Computed values

NaLiNb2O6 (sodium lithium niobium oxide) (P2/m) was studied in DFT (PBE), where its net magnetic moment equals 0.00 μB/atom.
Cu3Mg2V2O10 (copper magnesium vanadium oxide) (P-3m1) was studied in r2SCAN meta-GGA, where its net magnetic moment equals 0.00 μB/atom.
Mg2TiF6 (magnesium titanium fluoride) (P42/mnm) was studied in r2SCAN meta-GGA (remark: the magnetic order is undecided), where its net magnetic moment equals 0.22 μB/atom.
Within r2SCAN+rVV10, K4AgI3 (potassium silver iodide) (Pm-3m) is found to have a net magnetic moment of 0.00 μB/atom.
C40 NbSi2 (P6222) was studied in r2SCAN meta-GGA, where its net magnetic moment equals 0.00 μB/atom.
Within r2SCAN meta-GGA, Ti4MoGeB2 (I4/mcm) is found to have a net magnetic moment of 0.00 μB/atom.
Within DFT (PBE), NaTiH5 (sodium titanium hydride) (P4/n) is found to have a net magnetic moment of 0.00 μB/atom.
Within r2SCAN meta-GGA, HgPd2Te3 (mercury palladium telluride) (P-3m1) is found to have a net magnetic moment of 0.00 μB/atom.